Computed values

Within r²SCAN+rVV10, As4Se2S3 (space group C2/c) (-3.6% uniaxial strain along [100]) is found to have a calculated direct gap Eg,dir of 0.905 eV.

SbAlPAs (space group Cm) was studied in PBEsol, where its DOS within ~0.4 eV of EF equals 0.193 states/eV per atom.

Within PBEsol, silver gold oxide (AgAu₃O₄) (space group P1̄) (ordering with P1̄ symmetry, 46% of pairs unlike) is found to have a calculated VBM–CBM gap of 0.0 eV.

TiSn₃S₆Se₂ (space group C2) was studied in PBEsol, where its cell volume per atom equals 23 Å³/atom.

silver aluminum gallium telluride (Ag₄Al₃GaTe₈) (space group Cm) ([001] axis strained uniaxially by -1.5%) was studied in PBEsol, where its DOS within ~0.4 eV of EF equals 0.104 states/eV per atom, its E_strained − E_unstrained equals 1.010 meV/atom and its uniaxial stress (tension positive) equals -0.698 GPa.

Within r²SCAN, Sc2TiO5 (space group Cmcm) (+2.4% biaxial strain in the (001) plane, other dimensions held) is found to have an average nearest-neighbor distance ⟨dNN⟩ of 2.011 Å, a shortest Sc nearest-neighbour distance of 2.093 Å and a first-shell Sc bond distance (max.) of 2.255 Å.

IrCo₆Ni₅ intermetallic (space group Cmmm) was studied in r²SCAN, where its magnetic moment per atom equals 1.3 μB per atom.

silver gold gallium sulfide (AgAuGa₂S₄) (space group P222₁) was studied in HSE06, where its calculated VBM–CBM gap equals 1.5 eV.

manganese(II) molybdate (space group P4/nbm) (keeping the CaMoO₄ lattice) was studied in r²SCAN, where its magnetic moment per atom equals 0.8 μB per atom.

Within PBEsol, C₁₃H₁₁Br₂N₂Sb (space group Cm) is found to have a static relative permittivity of 5.

Within HISS, U3Si (space group I4/mcm) is found to have a calculated VBM–CBM gap of 0.0 eV. Experimentally, it has a band gap of 0 eV (metallic, no gap).

Within TM, Rh₃IrAl₄ intermetallic (space group P4/mmm) (at 5 GPa) is found to have a cell volume per atom of 13 Å³/atom.